Calculated properties

According to r²SCAN+D3(BJ)-ATM, KCNSe in P2_1/c, no. 14 has a volume of 24.0 Å³/atom.
According to TASK, the (110) surface of AuGeP2 in I-42d (9.8 Å film) has a theoretical band gap of 0.00 eV.
According to r2SCAN, a neutral Al vacancy in Cu2GaAlTe4 in I-42m (32-atom cell) has a mean outward shift of the defect site's first shell of neighbours of -0.159 Å and a largest shift of a host atom of 0.160 Å.
At the r2SCAN level, a neutral gallium-site vacancy in In3GaAs4 in Pmm2, no. 25 (32-atom simulation cell) shows a mean outward shift of the defect site's first shell of neighbours of -0.167 Å and a largest shift of a host atom of 0.233 Å.